Simulation summary

With r2SCAN+SOC, we obtain for a PdAuBi4(010) slab (space group P21/c, monoclinic) (film 3.4 angstroms in thickness) a work function Φ of 4.46 eV.